Task: estimate the PBEsol result for monoclinic Ag1 Cu3 In1 in Cm.
Answer: computed bandgap energy 0.00 eV

Q: What does PBEsol give for orthorhombic Ge1 Mg1 O4 Zn1 in Imma?
A: The lowest zone-center optical phonon frequency (negative if imaginary) is 144.8 1/cm, the relative permittivity εr (electronic contribution, averaged over directions) is 3.947, the mean κ_lat (T = 300 K) is 16.21 W/(m·K), the orientation-averaged phonon thermal conductivity at 300 K for isotopically pure material is 16.64 W/(m·K) and the directionally averaged long-wavelength refractive index is 1.987.

Q: What does r2SCAN give for orthorhombic Ta1 V2 W3 in Amm2 (at the lattice parameters of TaNb₂W₃) (remark: doubtful)?
A: The directionally averaged bare plasma frequency is 5.549 eV.

Task: estimate the PET-OMat-S (machine-learned potential) result for LiTaRuPb in F-43m.
Answer: Voigt–Reuss–Hill shear modulus 57.82 GPa, Young's modulus (Voigt–Reuss–Hill average) 153.3 GPa, stiffness matrix element C11 203.2 GPa, stiffness matrix element C12 118.2 GPa, stiffness matrix element C44 71.11 GPa and Poisson's ratio from the Hill-averaged bulk and shear moduli 0.326

Task: estimate the HSE06 result for monoclinic As1 Ga1 Na1 in C2/m.
Answer: minimum first-shell distance around Na 2.940 Å and maximum distance from Na to its first-shell neighbors 3.039 Å

Q: What does r2SCAN give for baddeleyite-type TaNO (+2% (001) biaxial strain, out-of-plane dimension fixed)?
A: The average nearest-neighbour interatomic distance is 2.050 Å, the minimum first-shell distance around Ta is 2.036 Å and the maximum distance from Ta to its first-shell neighbors is 2.229 Å.

Task: estimate the PBEsol+D3(BJ) result for tetragonal Mg2 O4 Si1 in I4̄2d (remark: doubtful: it includes the strain energy of another functional's geometry).
Answer: formation energy from the elements -2.89 eV/atom
In the lab, Mg2 O4 Si1 (forsterite, Pnma) shows a formation enthalpy of -2178.5 kJ/mol (298 K).

Task: estimate the HSE06 result for rhombohedral Al1 Fe2 Pd2 in R3̄m.
Answer: computed bandgap energy 0.00 eV

Task: estimate the HSE06 result for monoclinic Ca3 La4 Mg3 in P2/m (remark: doubtful: the cell and its end members may not have kept one structure).
Answer: energy relative to the composition-weighted average of Ca₃La₂ and Mg₃La₂ in their R3̄m forms -61.65 meV/atom

Q: What does PBEsol give for rhombohedral Al2 B4 Hf3 in R32 (uniaxial strain ε = +0.8% along [11̄00])?
A: The average DOS within approximately ±0.2 eV of the Fermi level is 0.127 states/eV per atom, the ΔE vs. the undeformed cell is 0.707 meV/atom and the applied uniaxial stress (σ > 0 for tension) is 2.289 GPa.

Q: What does PBEsol+DMFT give for hexagonal ordered SrCo₃Al₀.₅Ga₁.₅ in P6̄m2?
A: The maximum long-time d-shell magnetic moment in the paramagnetic phase is 0.639 μ_B, the largest unscreened (instantaneous) d-shell local moment is 1.476 μ_B and the mass enhancement m*/m is 2.384.

Task: estimate the CAM-B3LYP result for Cd5ZnSe3STe2 in Cm.
Answer: energy relative to the composition-weighted average of Cd₅ZnSe₄Te₂ and Cd₅ZnS₄Te₂ in their Cm forms 1.217 meV/atom

Q: What does HSE06 give for tetragonal Al1 P1 in P4₂/mnm?
A: The computed lowest direct band-gap energy E_dir is 2.585 eV.
Measurements on Al1 P1 (zincblende, F-43m) find a smallest direct gap of 3.62 eV (298 K).

Q: What does r2SCAN give for hexagonal Al1 Au1 in P6/mmm?
A: The computed bandgap energy is 0.00 eV.
In the lab, Al1 Au1 (monoclinic B31, P21/m) shows a band gap of 0 eV (metallic, no gap).

Task: estimate the r2SCAN result for rhombohedral Pb1 S2 Sn1 in R3̄m (ε_biax = +1% in the (0001) plane).
Answer: lowest zone-center optical phonon frequency (negative if imaginary) -66.16 1/cm

Q: What does r2SCAN give for LiAgGa2Te4 in I-4 (+2.4% uniaxial strain along [110])?
A: The ΔE vs. the undeformed cell is 2.106 meV/atom and the applied uniaxial stress (σ > 0 for tension) is 0.916 GPa.